First-principles data

| compound | symmetry | case | functional | remark | result |
|---|---|---|---|---|---|
| LiNbO3-type LiTaO$_{3}$ | - | Er$_{\mathrm{Ta}}$ | DD-RSH-CAM | 4f levels left out | transition level above valence band (-1/-2) 2.14 eV; transition level below conduction band (-1/-2) 4.41 eV |
| fluorine substituting for oxygen in amorphous gallium zinc oxide with Ga:Zn = 1:1 | - | O position with first-shell Ga at 1.85, 1.86, 1.87 Å in the undefected host, E$_{F}$ at the CB minimum, (1/2)F$_{2}$ and (1/2)O$_{2}$ as energy references | DFT-HSE06 | a learned potential made the glass; not checked against measurements; one site in one model | formation energy (charge +1) 0.12 eV |
| fourth transition structure for aqueous-phase cleavage of Si-O in SiF$_{3}$-OSi(OH)$_{3}$ by F⁻ ion, as a cluster model of SiO$_{2}$ | - | 4 further explicit waters, etchant at 1 mol/L, associative path; at this point: H transfer | B3LYP-D4/C-PCM | - | Si-O distance (bond to the leaving group) 1.880 Å; magnitude of the imaginary frequency 576 cm-1 |
| clean W(110) surface | - | Ru atom (bonded to 4 C, and to 4 W of the surface) of intact adsorbed (benzene)(1,3-cyclohexadiene)ruthenium, adsorption density 0.88 nm⁻² | r2SCAN on r2SCAN+rVV10 geometries | partly dissociated, with a bond stretched by over 18% | Bader charge of Ru (ground state) -0.10 e; Bader charge of Ru (with the core hole, counting its charge) -0.36 e; adsorbate's gain of Bader electrons with the core hole (which overstates the charge transfer) 1.05 |
| a Ge vacancy near the interface of SiO2 on relaxed Si0.25Ge0.75(001) | - | 3.3 Å into the Si0.25Ge0.75 from interface 2, at a site bonded to 3 Ge + 1 Si, Fermi level at the VBM of Si0.25Ge0.75, against Ge | DFT-HSE06 | one site in one model; the defect moves or rebonds away from this site; its rebonding leaves an atom further out short of a bond; not converged with the cell's size; not checked against measurements | formation energy (charge -4) 5.74 eV |
| HfZrO4 | Cmmm | interstitial Li | DFT-r2SCAN | this charge state isn't settled | distance from the Li atom to its nearest neighbour, O (charge -1) 1.85 Å |
| F-terminated Ge(111) with one F per top-layer Ge atom | - | etch step (*Ge)2GeF2 + F(g) → (*Ge)GeF3 + *Ge• (F• breaking the Ge-Ge back bond; once the site has reacted with 1 F2), 1.25 nm^2 surface supercell | rev-vdW-DF2//r2SCAN+rVV10 | not checked against measurements; an adsorbed atom starts beneath the surface; its electronic state is in doubt | reaction energy (from the separated reactants to the product) -3.45 eV |
| c-BN | - | Mg$_{\mathrm{B}}$–V$_{\mathrm{N}}$, charge +1, spin 1/2, about C3v symmetry, nucleus: B with 4 N at 1.54 to 1.61 Å, 2.37 Å from the atom with the most spin, mean of 6 alike | r2SCAN on HSE06 geometries | - | quadrupole coupling eQVzz/h of ¹¹B 0.81 MHz; net spin on the atom (in its Voronoi cell) 0.007 electrons |